## amorphous indium gallium zinc oxide with an atomic ratio of In:Ga:Zn = 4:2:3, O atom (of a hydroxyl; neighbours Zn at 2.12 Å (which has 4 O), In at 2.22 Å (6 O), In at 2.38 Å (4 O); H at 0.975 Å; 0.98 Å from the defect) at interstitial H (charge -1; as a hydroxyl; nearest metals Zn at 2.7 Å, Ga at 2.7 Å, Zn at 2.7 Å, In at 2.8 Å and In at 3.0 Å)
r2SCAN results
remark: not checked against measurements; a learned potential made the glass; metals trap two of the electrons, and in HSE06 such forms are almost never as stable as charge +1; includes a lasting rearrangement of the glass; without the cell's charged background, about 0.2 eV higher per unit of positive charge; with the core hole its sign may differ
initial-state ΔBE(O 1s) vs. the O mean in the defect-free film: 0.30 eV
initial-state oxygen 1s core-electron binding energy minus that of the same atom without the defect: 0.39 eV